First-principles data

| crystal | symmetry | theory | result |
|---|---|---|---|
| GaAl(PO₄)₂ | C2, No. 5 | G0W0@r²SCAN | computed excess of the least direct gap over the band gap by G0W0, before the exciton 0.00 eV |
| Zn(OH)₂·3H₂O | P1, No. 1 | r2SCAN meta-GGA | magnetic moment 0.00 μB/atom |
| Cs₃Co₄O₈ | Cm, No. 8 | r²SCAN+U | magnetic moment 0.07 μB/atom |
| LiCoSbO₄ | P4₁22, No. 91 | r²SCAN+U | density 5.36 g/cm³; energy above competing phases 5 meV/atom |
| Li₂ZnO₂ | P3̄m1, No. 164 | r2SCAN meta-GGA | volume 8.6 Å³/atom |
| LiPd₃NbTe₄ | P4̄3m, No. 215 | DFT (PBE) | volume 27.0 Å³/atom |
| AgIn₂Te₃I | Cm, No. 8 | r²SCAN+rVV10 | magnetic moment 0.00 μB/atom |
| Rb4CdAs2 | R-3m | r²SCAN+rVV10 | magnetic moment 0.00 μB/atom |